Relaxed structures from a DFT study of interstitial H in amorphous Ga-Zn oxide (Ga:Zn = 5:1)

They can include metastable forms and reference structures, such as a clean host or a free molecule. Learned potentials proposed many of the starting structures, and made any amorphous part.

A periodic cell (Ga60HO102Zn12, charge +1), relaxed in r2SCAN:
175
Lattice="12.78 0 0 0 12.78 0 0 0 12.78" pbc="T T T"
Zn 9.437 3.908 0.101
O 12.143 5.482 0.21
Ga 9.974 8.643 0.28
Ga 1.052 6.165 0.416
O 1.806 4.498 0.532
O 6.681 5.306 0.536
Ga 7.202 9.277 0.607
O 10.752 10.368 0.662
O 4.9 2.241 0.754
O 8.178 2.476 0.798
O 10.912 2.699 0.818
O 8.355 7.833 0.821
Ga 0.036 3.507 0.946
O 0.662 9.573 0.871
O 2.243 12.578 0.926
Ga 0.519 0.202 1.349
Zn 4.818 4.391 1.32
Ga 8.01 12.388 1.369
Zn 4.045 0.525 1.489
O 9.557 5.287 1.452
Ga 7.998 6.168 1.471
Ga 4.525 7.569 1.512
Ga 6.526 2.279 1.606
O 11.015 8.114 1.805
O 7.8 10.61 1.813
O 6.087 8.366 2.032
O 0.738 1.96 2.062
O 1.331 6.851 2.101
O 9.507 0.308 2.164
Ga 9.659 2.205 2.195
O 3.992 5.979 2.188
Zn 11.127 6.133 2.202
Ga 1.49 8.7 2.202
O 3.334 8.876 2.202
O 6.697 0.569 2.252
Ga 11.653 9.866 2.271
O 12.378 4.408 2.565
O 12.416 11.991 2.677
O 5.944 3.568 2.796
O 4.551 11.927 2.89
O 7.279 6.169 3.187
O 3.755 1.751 3.27
O 8.72 3.32 3.447
Ga 2.407 5.91 3.382
Ga 1.985 1.869 3.453
O 0.303 9.292 3.462
Ga 8.512 10.402 3.489
O 10.344 10.663 3.534
Ga 10.828 12.64 3.473
O 10.99 1.797 3.568
H 0.885 12.37 3.695
Ga 12.268 3.081 3.827
Ga 6.73 7.885 3.764
Ga 7.192 4.462 3.923
Ga 5.92 12.777 3.904
O 8.428 8.642 4.034
Ga 3.841 8.983 3.997
O 1.685 0.068 4.074
O 3.217 4.365 4.093
O 10.814 6.465 4.197
Ga 3.294 11.939 4.212
Ga 4.725 2.928 4.372
O 7.423 11.653 4.387
O 5.535 9.28 4.543
O 3.212 7.306 4.552
O 1.063 2.766 4.744
O 2.695 10.244 4.666
O 6.252 1.65 4.783
O 1.09 5.617 4.872
Zn 4.601 5.942 5.034
Ga 9.828 7.783 4.963
Ga 9.551 3.611 5.074
Ga 0.953 9.78 5.105
O 5.71 4.37 5.175
Ga 12.087 5.644 5.218
O 11.343 3.927 5.289
O 10.369 12.554 5.331
O 8.297 4.892 5.486
O 6.207 7.134 5.495
O 4.462 12.581 5.451
Ga 2.157 4.114 5.682
Zn 10.769 10.702 5.706
O 11.144 8.812 5.777
O 0.01 11.152 5.796
O 3.645 2.644 6.097
O 9.031 2.218 6.167
O 1.095 8.299 6.217
Ga 7.521 11.43 6.199
Ga 7.215 1.681 6.372
Ga 5.61 8.86 6.423
Ga 7.474 6.16 6.514
O 8.89 7.389 6.547
O 8.911 10.298 6.477
Ga 10.38 1.043 6.62
O 3.369 5.517 6.615
Ga 2.563 7.187 6.676
Ga 3.79 0.914 6.76
O 12.252 1.335 6.888
O 6.042 10.604 6.94
O 11.89 6.249 7.002
Ga 12.242 8.062 7.041
O 3.909 8.483 7.043
Ga 0.433 12.493 6.961
Zn 5.025 4.228 7.126
O 7.233 0.072 7.273
O 2.188 12.777 7.327
O 1.323 4.055 7.383
O 6.294 2.728 7.475
Ga 8.495 8.896 7.582
Ga 0.036 2.784 7.933
O 6.335 5.682 7.881
O 6.748 8.355 7.916
O 4.498 0.322 8.392
O 9.873 0.858 8.378
O 11.206 3.606 8.435
Ga 5.791 11.72 8.435
O 12.196 11.698 8.375
Ga 11.187 5.432 8.508
O 2.06 7.462 8.621
O 12.008 8.711 8.713
Ga 3.329 9.07 8.73
O 1.892 10.29 8.665
Ga 2.597 3.708 8.84
O 4.422 3.727 8.98
O 9.638 6.346 9
Ga 5.98 7.096 9.016
Ga 2.919 11.99 8.96
O 1.415 2.283 9.071
O 9.115 9.385 9.206
Ga 0.16 10.224 9.195
O 4.32 10.682 9.24
Zn 9.629 2.627 9.299
Ga 6.208 2.957 9.26
Ga 11.049 12.731 9.413
O 7.974 3.723 9.459
O 4.572 8.024 9.812
Zn 10.429 8.128 9.766
O 12.256 5.993 9.95
O 6.972 11.455 9.949
Ga 8.427 5.38 10.048
Ga 1.288 6.5 9.959
O 2.136 4.899 10.227
O 12.156 1.081 10.274
O 6.853 6.355 10.512
Ga 8.608 10.63 10.48
O 2.02 12.567 10.469
Ga 1.238 1.491 10.748
O 6.302 1.884 10.708
O 10.25 11.595 10.653
O 12.749 10.233 11.048
O 9.733 2.013 11.152
O 2.862 2.323 11.321
O 9.692 5.015 11.342
Ga 4.524 8.968 11.43
Ga 11.201 6.034 11.547
Zn 4.638 1.708 11.65
O 10.799 7.817 11.607
O 2.895 9.791 11.647
Ga 6.149 11.73 11.631
Zn 7.951 1.59 11.672
O 1.329 7.312 11.71
Ga 2.758 4.062 11.793
Ga 11.38 1.697 11.944
Ga 5.709 5.928 11.928
Ga 1.192 9.18 11.977
O 8.551 9.69 12.021
Ga 11.466 11.244 12.045
O 0.239 2.611 12.063
O 4.452 4.637 12.11
Zn 2.837 11.767 12.053
O 4.633 12.55 12.136
O 5.849 9.964 12.242
O 7.654 12.534 12.37
O 4.726 7.445 12.469
O 12.054 0.06 12.742

A periodic cell (Ga60HO102Zn12, charge +1), relaxed in HSE06:
175
Lattice="12.78 0 0 0 12.78 0 0 0 12.78" pbc="T T T"
Zn 9.444 3.921 0.118
O 12.137 5.49 0.202
Ga 9.972 8.643 0.277
Ga 1.041 6.165 0.417
O 1.792 4.502 0.511
O 6.674 5.326 0.539
Ga 7.205 9.286 0.612
O 10.769 10.356 0.653
O 4.912 2.236 0.757
O 8.175 2.478 0.802
O 10.905 2.697 0.814
O 8.351 7.844 0.821
Ga 0.038 3.501 0.941
O 0.67 9.559 0.868
O 2.236 12.586 0.918
Ga 0.515 0.206 1.346
Zn 4.829 4.4 1.327
Ga 8.011 12.39 1.375
Zn 4.031 0.541 1.494
O 9.541 5.301 1.46
Ga 7.987 6.185 1.476
Ga 4.528 7.569 1.516
Ga 6.53 2.274 1.615
O 11.009 8.116 1.802
O 7.804 10.615 1.818
O 6.087 8.365 2.039
O 0.74 1.96 2.057
O 1.339 6.851 2.097
O 9.506 0.309 2.169
Ga 9.657 2.202 2.193
O 3.99 5.986 2.193
Zn 11.114 6.134 2.208
Ga 1.49 8.696 2.201
O 3.333 8.866 2.21
O 6.71 0.571 2.265
Ga 11.646 9.856 2.271
O 12.372 4.403 2.549
O 12.421 12.007 2.682
O 5.948 3.564 2.799
O 4.55 11.945 2.892
O 7.272 6.172 3.189
O 3.742 1.769 3.268
O 8.715 3.318 3.444
Ga 2.406 5.919 3.388
Ga 1.975 1.867 3.454
O 0.307 9.301 3.456
Ga 8.514 10.4 3.49
O 10.343 10.665 3.527
Ga 10.833 12.647 3.468
O 10.99 1.803 3.557
H 0.885 12.374 3.682
Ga 12.261 3.089 3.818
Ga 6.729 7.887 3.769
Ga 7.187 4.463 3.92
Ga 5.922 12.774 3.905
O 8.424 8.645 4.043
Ga 3.834 8.975 4.001
O 1.686 0.064 4.06
O 3.217 4.38 4.104
O 10.815 6.478 4.206
Ga 3.291 11.936 4.206
Ga 4.722 2.92 4.381
O 7.418 11.641 4.391
O 5.524 9.268 4.549
O 3.204 7.307 4.554
O 1.057 2.776 4.731
O 2.69 10.242 4.653
O 6.243 1.638 4.792
O 1.076 5.609 4.861
Zn 4.59 5.932 5.039
Ga 9.821 7.784 4.974
Ga 9.539 3.607 5.07
Ga 0.954 9.776 5.102
O 5.708 4.362 5.172
Ga 12.079 5.644 5.221
O 11.328 3.934 5.271
O 10.39 12.557 5.326
O 4.45 12.576 5.445
O 8.289 4.89 5.482
O 6.199 7.131 5.49
Ga 2.15 4.122 5.676
Zn 10.772 10.702 5.701
O 11.136 8.808 5.785
O 0.02 11.139 5.812
O 3.647 2.633 6.092
O 9.033 2.206 6.154
O 1.093 8.296 6.217
Ga 7.519 11.422 6.199
Ga 7.217 1.675 6.374
Ga 5.603 8.857 6.424
Ga 7.463 6.158 6.505
O 8.876 7.387 6.549
O 8.909 10.297 6.482
Ga 10.388 1.043 6.615
O 3.356 5.525 6.617
Ga 2.563 7.194 6.692
Ga 3.786 0.905 6.754
O 12.258 1.331 6.893
O 6.051 10.595 6.948
O 11.891 6.251 7.003
Ga 12.241 8.064 7.039
O 3.906 8.488 7.048
Ga 0.433 12.487 6.97
Zn 5.03 4.216 7.123
O 2.184 0 7.334
O 7.235 0.066 7.265
O 1.335 4.035 7.377
O 6.313 2.728 7.479
Ga 8.485 8.897 7.58
Ga 0.041 2.781 7.932
O 6.33 5.69 7.875
O 6.743 8.346 7.906
O 4.499 0.309 8.377
O 9.889 0.86 8.371
O 11.222 3.611 8.435
Ga 5.791 11.713 8.436
O 12.201 11.699 8.383
Ga 11.199 5.433 8.511
O 2.065 7.468 8.631
O 12.009 8.72 8.705
Ga 3.333 9.076 8.734
O 1.895 10.29 8.678
Ga 2.599 3.706 8.84
O 4.422 3.712 8.968
O 9.652 6.336 9.008
Ga 5.982 7.096 9.016
Ga 2.922 11.991 8.959
O 1.406 2.298 9.083
O 9.099 9.374 9.207
Ga 0.164 10.225 9.197
O 4.318 10.684 9.234
Zn 9.639 2.628 9.301
Ga 6.218 2.962 9.259
Ga 11.052 12.731 9.415
O 7.982 3.729 9.455
O 4.582 8.034 9.814
Zn 10.431 8.13 9.757
O 12.264 5.997 9.951
Ga 1.295 6.501 9.965
O 6.974 11.452 9.952
Ga 8.433 5.379 10.05
O 2.15 4.907 10.22
O 12.163 1.064 10.286
O 6.848 6.342 10.507
Ga 8.61 10.624 10.478
O 2.035 12.578 10.466
O 10.255 11.583 10.645
Ga 1.242 1.494 10.749
O 6.308 1.905 10.71
O 12.756 10.229 11.048
O 9.74 1.992 11.144
O 2.865 2.333 11.316
O 9.693 5.014 11.345
Ga 4.527 8.967 11.435
Ga 11.199 6.037 11.541
O 10.78 7.811 11.602
Ga 6.156 11.726 11.634
Zn 7.955 1.588 11.678
Zn 4.644 1.71 11.653
O 1.328 7.312 11.712
O 2.901 9.787 11.652
Ga 2.762 4.068 11.788
Ga 11.38 1.688 11.947
Ga 5.707 5.934 11.928
Ga 1.199 9.178 11.976
O 8.552 9.701 12.027
Ga 11.47 11.241 12.04
O 0.238 2.594 12.071
O 4.448 4.649 12.117
Zn 2.847 11.772 12.05
O 4.642 12.549 12.121
O 5.855 9.96 12.239
O 7.648 12.535 12.381
O 4.731 7.45 12.474
O 12.045 0.054 12.748
